Calculated properties

When a free-standing 2D crystal of WReS<sub>4</sub> is calculated with LDA, the N(E) within ~0.2 eV of E<sub>F</sub> is 0.463 states/eV per atom. We ran LDA on MoTl2B2 (Imm2) and found that its N(E) within ~0.2 eV of E<sub>F</sub> is 0.380 states/eV per atom. When tetragonal Pb<sub>2</sub>AlVO<sub>6</sub> (No. 123) (at 4 GPa) is calculated with PBE, the N(E) within ~0.2 eV of E<sub>F</sub> is 0.073 states/eV per atom. When NiCuAl3 (P3m1) is calculated with SCAN, the N(E) within ~0.2 eV of E<sub>F</sub> is 0.190 states/eV per atom. We ran r²SCAN+rVV10 on cubic VO<sub>2</sub> (No. 225) and found that its N(E) within ~0.2 eV of E<sub>F</sub> is 0.602 states/eV per atom, its Fermi velocity averaged over the Fermi surface is 1.528 10⁵ m/s, its spin polarization around the Fermi energy is 99.99 % and its maximum local spin moment is 1.170 μ_B. When tetragonal Al<sub>3</sub>Sn (No. 139) is calculated with r2SCAN (remark: doubtful: it relaxed to a cell whose proportions differ from the given one's by over 8%), the N(E) within ~0.2 eV of E<sub>F</sub> is 0.418 states/eV per atom and the Fermi velocity averaged over the Fermi surface is 13.32 10⁵ m/s. We ran PBEsol on tetragonal ZnGeAl (No. 99) and found that its N(E) within ~0.2 eV of E<sub>F</sub> is 0.391 states/eV per atom and its Fermi velocity averaged over the Fermi surface is 11.17 10⁵ m/s. We ran PBE on LaCoO3 (Imma) and found that its N(E) within ~0.2 eV of E<sub>F</sub> is 0.745 states/eV per atom, its spin polarization around the Fermi energy is -60.43 % and its maximum local spin moment is 0.960 μ_B. When Li2Ga (Cmcm) (+1.5% biaxial strain in the (010) plane, other dimensions held) is calculated with r2SCAN, the N(E) within ~0.2 eV of E<sub>F</sub> is 0.216 states/eV per atom, the energy relative to the unstrained structure is 1.145 meV/atom and the average in-plane stress (σ<sub>xx</sub> + σ<sub>yy</sub>)/2 (tensile > 0) is 1.265 GPa. We ran LDA on NbSnS2Se2 (Cm) (+1.8% shear strain between [010] and [100]) and found that its N(E) within ~0.2 eV of E<sub>F</sub> is 0.351 states/eV per atom, its energy relative to the unstrained structure is 0.296 meV/atom and its stress in shear is 0.462 GPa. We ran WC on monoclinic Co<sub>2</sub>Ni<sub>2</sub>GeSi<sub>3</sub> (No. 6) (+1.6% (001) biaxial strain) and found that its N(E) within ~0.2 eV of E<sub>F</sub> is 0.382 states/eV per atom, its energy relative to the unstrained structure is 5.746 meV/atom and its average in-plane stress (σ<sub>xx</sub> + σ<sub>yy</sub>)/2 (tensile > 0) is 4.737 GPa. When tetragonal CuSbBiS (No. 129) (at 3 GPa) is calculated with PBEsol, the N(E) within ~0.2 eV of E<sub>F</sub> is 0.428 states/eV per atom. When rhombohedral ordered PbGe<sub>0.5</sub>Si<sub>0.5</sub> (No. 160) is calculated with PBE, the N(E) within ~0.2 eV of E<sub>F</sub> is 0.132 states/eV per atom, the polycrystalline shear modulus in the Voigt-Reuss-Hill approximation is 22.62 GPa, the Hill-averaged Young's modulus is 56.63 GPa, the C<sub>11</sub> is 72.26 GPa, the C<sub>12</sub> is 23.86 GPa and the C<sub>13</sub> is 18.26 GPa. We ran RPBE on tetragonal GaSb (No. 123) and found that its N(E) within ~0.2 eV of E<sub>F</sub> is 0.416 states/eV per atom. We ran PBE on rock-salt YSb and found that its N(E) within ~0.2 eV of E<sub>F</sub> is 0.143 states/eV per atom. When hexagonal ordered Pt<sub>2</sub>Ge<sub>0.5</sub>Si<sub>0.5</sub> (No. 187) (at 2.5 GPa) is calculated with AM05, the N(E) within ~0.2 eV of E<sub>F</sub> is 0.461 states/eV per atom. When hexagonal AlCu (No. 194) is calculated with PBEsol, the N(E) within ~0.2 eV of E<sub>F</sub> is 0.434 states/eV per atom and the Fermi velocity averaged over the Fermi surface is 9.642 10⁵ m/s. When monoclinic ordered NiSi<sub>0.25</sub>Ge<sub>0.75</sub> (No. 6) is calculated with r2SCAN, the N(E) within ~0.2 eV of E<sub>F</sub> is 0.264 states/eV per atom. When rhombohedral Hf<sub>3</sub>W<sub>3</sub>Sb<sub>2</sub> (No. 155) is calculated with r2SCAN, the N(E) within ~0.2 eV of E<sub>F</sub> is 0.394 states/eV per atom. When RuIrO4 (Cmmm) is calculated with LAK, the N(E) within ~0.2 eV of E<sub>F</sub> is 0.431 states/eV per atom. When trigonal In<sub>2</sub>GaSe<sub>2</sub>S<sub>2</sub> (No. 156) (at 8 GPa) is calculated with r²SCAN+D3(BJ), the N(E) within ~0.2 eV of E<sub>F</sub> is 0.483 states/eV per atom. We ran LDA on IrFeCoSi (F-43m) and found that its N(E) within ~0.2 eV of E<sub>F</sub> is 1.333 states/eV per atom, its Fermi velocity averaged over the Fermi surface is 1.944 10⁵ m/s, its spin polarization around the Fermi energy is -65.61 % and its maximum local spin moment is 2.493 μ_B. We ran revPBE on hexagonal ε-NbN and found that its N(E) within ~0.2 eV of E<sub>F</sub> is 0.642 states/eV per atom. When RuNiAl2 (P4/mmm) (+2% biaxial strain in the (110) plane) is calculated with PBEsol, the N(E) within ~0.2 eV of E<sub>F</sub> is 0.360 states/eV per atom, the Fermi velocity averaged over the Fermi surface is 5.208 10⁵ m/s, the energy relative to the unstrained structure is 11.55 meV/atom and the average in-plane stress (σ<sub>xx</sub> + σ<sub>yy</sub>)/2 (tensile > 0) is 7.316 GPa.